DFT results

When CaCu3B in P4mm is calculated with hybrid DFT (HSE06), the lowest optical-branch frequency at the BZ center (negative for an imaginary mode) is 76.24 cm-1. We ran DFT (r2SCAN) on Ba2IrO4 in I4/mmm ((110) in-plane biaxial strain of +1%, no out-of-plane cell relaxation) and found that its lowest optical-branch frequency at the BZ center (negative for an imaginary mode) is 90.74 cm-1.